Computed values

1. Si(100)-(2×1), with one H on each dimer atom, reaction Si-H* + Hf(MeCp)2Me2 → Si-Hf(MeCp)2Me* + CH4 (Hf(MeCp)2Me2 = dimethylbis(methylcyclopentadienyl)hafnium), 1.18 nm² cell: r²SCAN+rVV10 length of the new Hf-Si bond in the product 2.80 Å
2. amorphous mixed oxide of indium, gallium and zinc in the atomic proportions 2:1:2, O atom (bonded to 2 In and 2 Zn; 2.99 Å from the defect) at an O vacancy holding one H (charge +1; as H on metal; the missing O was bonded to 1 In, 1 Ga and 1 Zn; nearest metals Ga at 1.6 Å, Zn at 2.0 Å, In at 2.4 Å, Zn at 3.5 Å and Zn at 3.7 Å): LAK on r²SCAN geometries (remark: such values missed their lab check; a learned potential made the glass) quadrupole coupling C_Q of ¹⁷O -2.97 MHz
3. the aqueous equilibrium [Si(OH)4] + H4SiO4 ⇌ [Si(H3SiO4)(OH)3] + H2O, ligand, in any protonation state: silicate: LC-ωPBE-D3(BJ)/SMD//B3LYP-D4 with no outer waters (remark: not checked against measurements, and ωB97M-V/SMD's mean absolute error on binding constants is 8.1 log units) log10 of the equilibrium constant at 25 °C 0.9
4. gas-phase dissociative electron attachment e⁻ + Se(SiMe3)F → SeF + SiMe3⁻: ωB97M-V//ωB97X-D3(BJ) (remark: not checked against measurements) thermochemical threshold energy at 0 K 2.47 eV
5. gaseous CCl4, name: carbon tetrachloride: B2GP-PLYP-D3(BJ)//ωB97X-D3(BJ) vertical ionization energy 11.34 eV
6. two-atom system of uncharged Mn and Pb in free space, lowest electronic state found, head-on collision, by centre-of-mass energy: scalar-relativistic MP2 (remark: not checked against measurements; lacks spin-orbit coupling, which matters here) distance of closest approach (at 1 eV) 2.145 Å, distance of closest approach (at 3 eV) 1.986 Å, distance of closest approach (at 10 eV) 1.734 Å, distance of closest approach (at 30 eV) 1.464 Å, distance of closest approach (at 100 eV) 1.162 Å
7. substitutional B at the Si site 4.9 Å below the Ni/Si-terminated NiSi(111) surface, axes b < a < c: r²SCAN+rVV10 on rescaled rev-vdW-DF2 geometries (remark: the same calculation in rev-vdW-DF2 missed its lab check on pure metals) substitution energy (B taken from gaseous BH3 minus 3/2 H2, Si returned to solid Si) 0.34 eV
8. chlorine-on-oxygen substitutional defect in InGaZnO4 (amorphous), at an O site originally bonded to Ga at 1.90 Å, Zn at 2.13 Å, In at 2.18 Å, In at 2.25 Å: HISS (remark: a learned potential made the glass; not checked against measurements; one site in one model; includes a lasting rearrangement of the glass) reaction energy of filling the O vacancy (negative if favourable) (from ½Cl2, charge 0 when empty and +1 when filled, Fermi level at the conduction band minimum) -2.17 eV, reaction energy of filling the O vacancy (negative if favourable) (from ½Cl2, charge +2 when empty and +1 when filled, Fermi level at the conduction band minimum) -2.83 eV